Relaxed structures from a DFT study of interstitial F at the asymmetric 52.2° grain boundary (3 -4 0)/(2 -11 10) (Σ75) in bcc Mo

They can include metastable forms and reference structures, such as a clean host or a free molecule. Learned potentials proposed many of the starting structures, and made any amorphous part.

The boundary with its guests taken out again (Mo294), relaxed in r2SCAN:
294
Lattice="9.4523 0 0.0007 -3.1508 15.7539 0.0147 2.7995 -1.0927 31.3401" pbc="T T T"
Mo 1.575 7.876 0.005
Mo 0.03 5.672 0.308
Mo 3.179 5.676 0.3
Mo 6.327 5.672 0.3
Mo 1.614 3.466 0.607
Mo 4.763 3.466 0.61
Mo 7.914 3.464 0.616
Mo 0.013 1.252 0.932
Mo 3.171 1.252 0.928
Mo 6.312 1.252 0.932
Mo -1.593 14.807 1.268
Mo 1.553 14.809 1.284
Mo 4.701 14.809 1.274
Mo -0.043 12.622 1.591
Mo 3.103 12.614 1.603
Mo 6.255 12.619 1.588
Mo -1.621 10.402 1.889
Mo 1.537 10.403 1.91
Mo 4.683 10.407 1.904
Mo 0.005 8.179 2.204
Mo 3.152 8.18 2.218
Mo 6.288 8.177 2.206
Mo 1.618 5.975 2.532
Mo 4.764 5.991 2.527
Mo 7.919 5.981 2.524
Mo 0.06 3.797 2.805
Mo 3.213 3.804 2.795
Mo 6.364 3.805 2.801
Mo 1.621 1.565 3.086
Mo 4.77 1.564 3.11
Mo 7.906 1.554 3.115
Mo -0.042 15.105 3.522
Mo 3.093 15.111 3.53
Mo 6.253 15.108 3.494
Mo -1.658 12.945 3.795
Mo 1.489 12.973 3.837
Mo 4.64 12.963 3.812
Mo 3.067 10.718 4.094
Mo 6.211 10.746 4.068
Mo -0.084 10.753 4.056
Mo 7.845 8.472 4.341
Mo 1.611 8.452 4.404
Mo 4.704 8.487 4.426
Mo 0.088 6.243 4.807
Mo 3.238 6.275 4.782
Mo 6.393 6.255 4.779
Mo 1.718 4.095 5.022
Mo 4.865 4.124 5.003
Mo 8.017 4.109 5.024
Mo 0.136 1.881 5.162
Mo 3.281 1.891 5.174
Mo 6.41 1.898 5.2
Mo -1.737 15.41 5.726
Mo 4.504 15.371 5.858
Mo 1.375 15.389 6.046
Mo 2.902 13.232 6.112
Mo -0.239 13.255 6.136
Mo 6.101 13.32 6.1
Mo 1.394 11.013 6.201
Mo 4.555 11.103 6.212
Mo 7.669 11.068 6.208
Mo -0.095 8.786 6.318
Mo 6.264 8.746 6.456
Mo 3.186 8.735 6.648
Mo 4.956 6.556 7.121
Mo 8.217 1.899 7.213
Mo 3.468 4.297 7.216
Mo 1.809 6.387 7.227
Mo 8.13 6.584 7.201
Mo 1.984 1.899 7.262
Mo 5.123 2.18 7.327
Mo 0.292 4.174 7.25
Mo 6.652 4.409 7.285
Mo 1.093 8.805 8.388
Mo 7.854 9.464 8.426
Mo 2.648 11.05 8.45
Mo 5.225 10.165 8.451
Mo -0.039 11.686 8.495
Mo 6.787 12.394 8.501
Mo 4.203 13.222 8.491
Mo 1.492 13.911 8.582
Mo -1.148 14.684 8.584
Mo 5.684 15.404 8.72
Mo 6.173 0.311 8.929
Mo 3.479 1.021 9.202
Mo 0.715 1.917 9.392
Mo 7.56 2.718 9.444
Mo 2.291 4.108 9.533
Mo 4.941 3.39 9.559
Mo 9.13 4.919 9.649
Mo 6.507 5.619 9.7
Mo 3.931 6.297 9.694
Mo 1.38 6.962 10.094
Mo 8.246 7.724 10.189
Mo 5.622 8.42 10.224
Mo 3.065 9.212 10.397
Mo 0.436 10.013 10.58
Mo 7.261 10.719 10.632
Mo 4.642 11.456 10.672
Mo 2.013 12.217 10.747
Mo -0.641 12.939 10.796
Mo 6.191 13.673 10.857
Mo 3.558 14.398 10.957
Mo 0.901 15.092 11.088
Mo 1.395 0.076 11.224
Mo 8.192 0.81 11.334
Mo 5.566 1.54 11.451
Mo 2.92 2.278 11.584
Mo 9.738 3.04 11.7
Mo 7.109 3.774 11.788
Mo 4.477 4.513 11.858
Mo 1.878 5.226 11.983
Mo 8.696 5.962 12.116
Mo 6.088 6.692 12.188
Mo 3.497 7.438 12.312
Mo 0.882 8.177 12.467
Mo 7.71 8.918 12.562
Mo 5.117 9.652 12.657
Mo 2.518 10.403 12.765
Mo -0.121 11.155 12.869
Mo 6.698 11.892 12.949
Mo 4.079 12.618 13.033
Mo 1.44 13.347 13.131
Mo -1.201 14.083 13.228
Mo 5.612 14.806 13.329
Mo 6.124 -0.223 13.438
Mo 3.492 0.512 13.551
Mo 10.297 1.24 13.66
Mo 7.661 1.973 13.767
Mo 5.035 2.71 13.875
Mo 2.414 3.447 13.979
Mo 9.235 4.183 14.087
Mo 6.607 4.918 14.193
Mo 4 5.656 14.292
Mo 1.387 6.391 14.413
Mo 8.215 7.127 14.523
Mo 5.602 7.869 14.629
Mo 2.999 8.611 14.74
Mo 0.378 9.354 14.85
Mo 7.203 10.092 14.956
Mo 4.588 10.831 15.057
Mo 1.967 11.567 15.159
Mo -0.666 12.302 15.26
Mo 6.155 13.034 15.361
Mo 3.522 13.765 15.46
Mo 0.888 14.493 15.564
Mo 1.401 -0.532 15.67
Mo 8.215 0.197 15.777
Mo 5.581 0.926 15.881
Mo 2.948 1.657 15.98
Mo 9.769 2.389 16.081
Mo 7.137 3.124 16.182
Mo 4.515 3.86 16.284
Mo 1.901 4.599 16.385
Mo 8.726 5.337 16.491
Mo 6.104 6.08 16.601
Mo 3.501 6.821 16.712
Mo 0.888 7.564 16.818
Mo 7.716 8.3 16.928
Mo 5.103 9.035 17.049
Mo 2.497 9.773 17.148
Mo -0.132 10.508 17.254
Mo 6.69 11.244 17.362
Mo 4.068 11.981 17.466
Mo 1.442 12.718 17.574
Mo -1.194 13.451 17.681
Mo 5.612 14.179 17.789
Mo 2.979 14.914 17.903
Mo 3.491 -0.115 18.012
Mo 10.304 0.608 18.113
Mo 7.663 1.344 18.21
Mo 5.025 2.073 18.308
Mo 2.405 2.798 18.392
Mo 9.225 3.536 18.472
Mo 6.585 4.288 18.576
Mo 3.986 5.039 18.684
Mo 1.393 5.773 18.779
Mo 8.221 6.514 18.874
Mo 5.607 7.253 19.029
Mo 3.015 7.999 19.153
Mo 0.407 8.729 19.225
Mo 7.225 9.465 19.358
Mo 4.626 10.178 19.483
Mo 1.994 10.917 19.553
Mo -0.635 11.65 19.641
Mo 6.183 12.413 19.757
Mo 3.538 13.151 19.89
Mo 0.911 13.881 20.007
Mo 7.708 14.615 20.117
Mo 8.203 -0.401 20.253
Mo 5.545 0.293 20.384
Mo 2.912 1.017 20.484
Mo 9.744 1.751 20.545
Mo 7.09 2.474 20.594
Mo 4.461 3.235 20.669
Mo 1.843 3.972 20.709
Mo 8.667 4.678 20.761
Mo 6.038 5.479 20.944
Mo 3.481 6.271 21.117
Mo 0.857 6.967 21.151
Mo 7.723 7.729 21.247
Mo 5.172 8.393 21.647
Mo 2.596 9.072 21.641
Mo -0.027 9.772 21.692
Mo 6.812 10.583 21.808
Mo 4.162 11.3 21.782
Mo 1.544 11.973 21.897
Mo 8.388 12.774 21.949
Mo 5.624 13.669 22.139
Mo 2.931 14.379 22.412
Mo 3.419 -0.713 22.62
Mo 10.252 0.006 22.757
Mo 7.611 0.78 22.759
Mo 2.316 2.297 22.84
Mo 9.143 3.005 22.846
Mo 4.901 1.469 22.85
Mo 6.455 3.641 22.891
Mo 3.879 4.526 22.89
Mo 1.249 5.227 22.915
Mo 8.011 5.886 22.953
Mo 3.981 12.511 24.013
Mo 0.974 8.107 24.14
Mo 7.294 8.304 24.113
Mo 2.451 10.282 24.056
Mo 5.635 10.393 24.125
Mo 8.811 10.517 24.091
Mo 0.886 12.792 24.128
Mo 7.12 12.792 24.079
Mo 4.147 8.135 24.22
Mo 5.918 5.956 24.693
Mo 2.839 5.945 24.885
Mo 9.199 5.905 25.023
Mo 1.435 3.623 25.133
Mo 4.549 3.588 25.129
Mo 7.709 3.678 25.14
Mo 3.002 1.371 25.241
Mo 9.342 1.436 25.205
Mo 6.201 1.459 25.229
Mo 7.728 -0.698 25.295
Mo 4.599 -0.68 25.483
Mo 10.84 -0.719 25.615
Mo 2.693 12.793 26.141
Mo 5.822 12.8 26.167
Mo 8.967 12.81 26.179
Mo 1.086 10.582 26.316
Mo 4.238 10.567 26.338
Mo 7.386 10.596 26.319
Mo 9.016 8.448 26.534
Mo 2.71 8.436 26.562
Mo 5.865 8.416 26.559
Mo 4.399 6.204 26.915
Mo 7.493 6.239 26.937
Mo 1.258 6.218 27
Mo 6.037 3.973 27.247
Mo 2.893 3.945 27.273
Mo 9.187 3.938 27.285
Mo 4.464 1.728 27.529
Mo 7.615 1.717 27.504
Mo 10.761 1.746 27.546
Mo 2.851 -0.417 27.846
Mo 6.011 -0.42 27.81
Mo 9.145 -0.414 27.819
Mo 1.197 13.137 28.226
Mo 4.333 13.127 28.23
Mo 7.482 13.126 28.255
Mo 2.74 10.886 28.54
Mo 5.89 10.887 28.546
Mo 9.043 10.894 28.536
Mo 1.184 8.71 28.817
Mo 4.339 8.7 28.814
Mo 7.485 8.716 28.809
Mo 2.815 6.513 29.135
Mo 5.951 6.511 29.123
Mo 9.099 6.512 29.137
Mo 4.421 4.284 29.437
Mo 7.566 4.288 29.431
Mo 10.724 4.288 29.452
Mo 6.001 2.077 29.738
Mo 2.848 2.071 29.753
Mo 9.146 2.069 29.75
Mo 4.402 -0.119 30.067
Mo 7.55 -0.118 30.056
Mo 10.697 -0.117 30.072
Mo 2.791 13.439 30.409
Mo 5.932 13.439 30.413
Mo 9.09 13.439 30.409
Mo 1.19 11.227 30.724
Mo 4.34 11.225 30.731
Mo 7.489 11.225 30.734
Mo 2.776 9.019 31.041
Mo 5.925 9.015 31.04
Mo 9.073 9.019 31.033
Mo 1.224 6.784 31.34
Mo 7.528 6.815 31.336
